Simulation summary

Mg4Al6O12S in I-43m
functional: DFT-r2SCAN
energy of formation: -3.09 eV per atom

AgCuCdSnSe4 in I-4, (110) surface
functional: r²SCAN+rVV10
surface energy: 0.53 J/m²

orthorhombic Sr4AuCd3 in Pmm2
functional: DFT-r2SCAN
volume: 33.9 Å³ per atom

monoclinic gallium(III) oxide
functional: DFT-r2SCAN
density: 5.93 g/cm³
energy above competing phases: -335 meV/atom
cohesive energy: 4.93 eV/atom
expt.: density 5.88 g/cm³ (beta), cohesive energy 4.9031 eV per atom (β, monoclinic, 0 K)